Simulation summary

1. AlCuLaGe2 in I-4m2, No. 119: r²SCAN avg. Im ε_inter for λ from 800 to 2500 nm 29
2. ZrNiP in P63/mmc: r²SCAN real part of the dielectric constant at a wavelength of 633 nm 6.0, absorptive part ε2 of the complex permittivity for 633 nm light 15
3. Zn2IrSr2 in C2/m, No. 12: r²SCAN elastic constant C44 23.3 GPa, elastic constant C55 18.3 GPa, elastic constant C66 19.9 GPa, elastic constant C15 0.2 GPa, elastic constant C25 5.5 GPa, elastic constant C35 -2.7 GPa
4. Sc2SmTl3Te6 in C2/m, No. 12: r2SCAN+rVV10 density of states effective mass for electrons 4.0 m0, CB effective density of states at 300 K 2e+20 cm^-3, energy separation to the next conduction band 0.03 eV, effective mass (holes) 0.21 m0, hole density-of-states effective mass 0.21 m0, VB effective density of states at 300 K 2.4e+18 cm^-3
5. Cu6Y2Sr2Ba2O13 in Fmm2, No. 42: r²SCAN elastic constant C11 251 GPa, elastic constant C12 110 GPa, elastic constant C13 57.9 GPa, elastic constant C22 234 GPa, elastic constant C23 54.3 GPa, elastic constant C33 147 GPa
6. UCa2Rb3Se6 in C2/m, No. 12: r2SCAN+rVV10 volume 30.8 Å³ per atom
7. RhMgLaGe2 in I-4m2, No. 119: r²SCAN average QTAIM charge of La 1.49 e, average QTAIM charge of Mg 1.58 e, average QTAIM charge of Rh -1.01 e, average QTAIM charge of Ge -1.04 e
8. AlAg2Li2 in C2/m, No. 12: r²SCAN max. NQR freq. (Al) 0.956 MHz
9. C11H9Cl2NO2 in P-1: r2SCAN+rVV10 E_above_hull 382 meV atom⁻¹, cohesive energy (E_coh) 4.87 eV/atom, calculated density 1.61 g/cm³
10. MgCr2Se4 in Fd-3m: r2SCAN shifted to the HSE06 gap coefficient of direct absorption for 589 nm light 0.00 per μm, theoretical maximum power conversion efficiency of a 0.5 μm thick solar cell from direct absorption 12.8 %
11. TbSO5H in P2_1/c, No. 14: r²SCAN elastic constant C44 42.1 GPa, elastic constant C55 36.3 GPa, elastic constant C66 50.5 GPa, elastic constant C15 -3.6 GPa, elastic constant C25 3.8 GPa, elastic constant C35 2.0 GPa
12. Ac3I2O10 in I4/mmm: r²SCAN ρλ along the worst axis 251 ×10⁻¹⁶ Ω m², spin polarization of the current -25 %